DFT results

Task: estimate the PBEsol result for Sc6TaSbO2 (Fm-3m, no. 225).
Answer: incompressibility 114 GPa

Task: estimate the PBEsol result for VMo4 intermetallic (R-3m, no. 166).
Answer: incompressibility 266 GPa